{"compound": "non-crystalline In-Ga oxide of metal composition In:Ga = 1:5", "system": "O atom (neighbours Ga at 1.85 Å (which has 5 O), Ga at 1.87 Å (4 O), Ga at 1.98 Å (5 O)), defect-free, quenched sample 5, 1 eV broadening, energy scale calibrated to ZnO's measured peak", "method": "LAK with a full core hole on r²SCAN geometries", "remark": "not checked against measurements; a learned potential made the glass", "O K-edge XAS peak cross-section (1st of 2 peaks) [Mb]": 1.01, "O K-edge XAS peak cross-section (peak 2 of 2) [Mb]": 0.70}
{"compound": "non-crystalline In-Zn oxide of metal composition In:Zn = 2:1", "system": "O atom (neighbours In at 2.12 Å (which has 5 O), In at 2.18 Å (6 O), In at 2.22 Å (5 O), In at 2.23 Å (6 O); 2.38 Å from the defect) at an O vacancy (charge +2; the missing O was bonded to 3 In and 1 Zn; nearest metals Zn at 1.9 Å, In at 2.1 Å, In at 2.4 Å, In at 2.9 Å and In at 3.3 Å), 1 eV broadening, energy scale calibrated to ZnO's measured peak", "method": "LAK with a full core hole on r²SCAN geometries", "remark": "not checked against measurements; a learned potential made the glass; includes a lasting rearrangement of the glass", "O K-edge XAS peak cross-section (1st of 3 peaks) [Mb]": 1.05, "O K-edge XAS peak cross-section (peak 2 of 3) [Mb]": 0.63, "σ_abs at the 3rd of 3 O K-edge peaks [Mb]": 0.74}
{"compound": "amorphous Ga-Zn oxide (Ga:Zn = 1:5)", "system": "O atom (neighbours Ga at 1.87 Å (which has 4 O), Zn at 1.99 Å (4 O), Zn at 2.05 Å (5 O), Zn at 2.06 Å (4 O)), defect-free, quenched sample 5, 1 eV broadening, energy scale calibrated to ZnO's measured peak", "method": "r²SCAN with half a core hole", "remark": "not checked against measurements; a learned potential made the glass", "O K-edge XAS peak cross-section (1st of 3 peaks) [Mb]": 1.20, "O K-edge XAS peak cross-section (peak 2 of 3) [Mb]": 0.61, "σ_abs at the 3rd of 3 O K-edge peaks [Mb]": 0.43}
{"compound": "non-crystalline In-Ga oxide of metal composition In:Ga = 1:2", "system": "O atom (neighbours Ga at 1.84 Å (which has 4 O), Ga at 1.86 Å (4 O), Ga at 2.00 Å (5 O)), defect-free, quenched sample 5, 1 eV broadening, energy scale calibrated to ZnO's measured peak", "method": "r²SCAN with a full core hole", "remark": "not checked against measurements; a learned potential made the glass", "O K-edge XAS peak cross-section (1st of 4 peaks) [Mb]": 0.96, "O K-edge XAS peak cross-section (peak 2 of 4) [Mb]": 0.79, "σ_abs at the 3rd of 4 O K-edge peaks [Mb]": 0.77, "cross section at the 4th of 4 maxima in the O K-edge XANES [Mb]": 0.47}